First-principles data

Formula & Symmetry & System & Theory & Remark & Result \\
\hline
LuFe2Si2 & I4/mmm & - & LDA (VWN) & - & electronic density of states near the Fermi level (within about 0.2 eV) 0.955 states/eV per atom \\
RhCoZr$_2$ & P4/mmm & - & HSE & - & electronic density of states near the Fermi level (within about 0.2 eV) 0.540 states/eV per atom; spin polarization P close to the Fermi level 37.43 %; Voigt–Reuss–Hill shear modulus 53.93 GPa; E$_{VRH}$ 144.5 GPa; C$_{11}$ 207.2 GPa; C$_{12}$ 143.6 GPa \\
Ru$_3$ZrB & Pm$\bar{3}$m & - & rev-vdW-DF2 & - & electronic density of states near the Fermi level (within about 0.2 eV) 0.529 states/eV per atom \\
RuRh3 & Pmmm & - & vdW-DF2 & - & electronic density of states near the Fermi level (within about 0.2 eV) 1.456 states/eV per atom \\
InAu2Sb & R-3m & +1.6% uniaxial strain along [1-100] & HSE & - & electronic density of states near the Fermi level (within about 0.2 eV) 0.389 states/eV per atom; avg. Fermi velocity v$_F$ 12.15 10⁵ m/s; strain energy -0.254 meV per atom; uniaxial stress (+ tensile, − compressive) -0.054 GPa \\
PbSi$_3$CGe$_3$ & Amm2 & +0.75% biaxial strain in the (010) plane & HSE12s & - & electronic density of states near the Fermi level (within about 0.2 eV) 0.214 states/eV per atom; strain energy 0.736 meV per atom; average in-plane stress (tensile positive) 0.822 GPa \\
AlGeSb & P$\bar{3}$m1 & - & optPBE-vdW & - & electronic density of states near the Fermi level (within about 0.2 eV) 0.089 states/eV per atom \\
YCuMg5 & P4/mmm & - & GGA-PBEsol & - & electronic density of states near the Fermi level (within about 0.2 eV) 0.642 states/eV per atom; Voigt–Reuss–Hill shear modulus 21.68 GPa; E$_{VRH}$ 56.11 GPa; C$_{11}$ 59.07 GPa; C$_{12}$ 43.92 GPa; C$_{13}$ 32.48 GPa \\
Co$_2$CrVTa$_2$ & C2/m & - & r2SCAN+rVV10 & - & electronic density of states near the Fermi level (within about 0.2 eV) 1.258 states/eV per atom \\
CrW$_3$ & Fm$\bar{3}$m & - & r²SCAN & - & electronic density of states near the Fermi level (within about 0.2 eV) 0.477 states/eV per atom \\
Pt3Se4Te2 & P3m1 & at 1 GPa & DFT-LDA & - & electronic density of states near the Fermi level (within about 0.2 eV) 0.346 states/eV per atom \\
YRuIrSi2 & I-4m2 & - & r²SCAN & - & electronic density of states near the Fermi level (within about 0.2 eV) 0.303 states/eV per atom; ħω_p (directional average) 4.985 eV; basal-plane Drude plasma energy ħω_p 4.282 eV; ω$_p$ ∥ c 6.156 eV; bulk resistivity × MFP, directional mean 14.36 10⁻¹⁶ Ω m²; in-plane ρλ product 19.22 10⁻¹⁶ Ω m² \\
Bi$_2$SnIn$_2$ & C2/m & +1% biaxial strain in the (100) plane, other dimensions held & optB86b-vdW & doubtful & electronic density of states near the Fermi level (within about 0.2 eV) 0.441 states/eV per atom \\
SrZn2AlGe & I4mm & - & PBEsol+D3(BJ) & - & electronic density of states near the Fermi level (within about 0.2 eV) 0.221 states/eV per atom \\
Sr2CaInO & P4/mmm & - & r²SCAN & doubtful & electronic density of states near the Fermi level (within about 0.2 eV) 0.424 states/eV per atom \\
BiNi$_2$ & Fd$\bar{3}$m & - & r²SCAN & - & electronic density of states near the Fermi level (within about 0.2 eV) 0.541 states/eV per atom; spin polarization P close to the Fermi level -24.78 %; largest single-site spin moment (m$_{max}$) 0.447 Bohr magnetons \\
Co$_2$NbZr$_2$ & Immm & +3.6% biaxial strain in the (001) plane & OFR2 & - & electronic density of states near the Fermi level (within about 0.2 eV) 0.886 states/eV per atom \\
AlRhRu$_4$ & P$\bar{6}$m2 & - & MS2 & - & electronic density of states near the Fermi level (within about 0.2 eV) 0.979 states/eV per atom \\
AlHf$_4$PC$_2$ & P$\bar{6}$m2 & on the lattice of Hf4InPC2 & GGA-PBEsol & - & electronic density of states near the Fermi level (within about 0.2 eV) 0.415 states/eV per atom \\
AuCaAs & P$\bar{6}$m2 & +4.5% uniaxial strain along [1-100] & r2SCAN+D3(BJ)-ATM+SOC & - & electronic density of states near the Fermi level (within about 0.2 eV) 0.229 states/eV per atom; avg. Fermi velocity v$_F$ 4.414 10⁵ m/s; strain energy 12.55 meV per atom; uniaxial stress (+ tensile, − compressive) 3.927 GPa \\
Ta3In & P4/mmm & +2.4% uniaxial strain along [001] & r²SCAN & - & electronic density of states near the Fermi level (within about 0.2 eV) 0.517 states/eV per atom; avg. Fermi velocity v$_F$ 4.080 10⁵ m/s; ħω_p (directional average) 3.957 eV; basal-plane Drude plasma energy ħω_p 4.472 eV; ω$_p$ ∥ c 2.642 eV; bulk resistivity × MFP, directional mean 16.30 10⁻¹⁶ Ω m² \\
AgSb & Fm$\bar{3}$m & - & GGA-PBEsol & - & electronic density of states near the Fermi level (within about 0.2 eV) 0.489 states/eV per atom; avg. Fermi velocity v$_F$ 11.62 10⁵ m/s; ħω_p (directional average) 8.979 eV; bulk resistivity × MFP, directional mean 7.447 10⁻¹⁶ Ω m² \\
GeSiCSn & P$\bar{4}$m2 & - & r2SCAN+rVV10 & - & electronic density of states near the Fermi level (within about 0.2 eV) 0.191 states/eV per atom \\
AlCuPdRh & F$\bar{4}$3m & +1% biaxial strain in the (111) plane & r²SCAN & - & electronic density of states near the Fermi level (within about 0.2 eV) 0.260 states/eV per atom; avg. Fermi velocity v$_F$ 6.713 10⁵ m/s; strain energy 3.047 meV per atom; average in-plane stress (tensile positive) 3.611 GPa \\